Simulation summary

DFT-HSE06 predicts that Hᵢ⁰ in Hf₅TaC₂ [P3m1] (32 atoms per supercell, pure elements as reference) (remark: doubtful: it includes the strain energy of another functional's geometry) has a defect formation energy of -0.85 eV.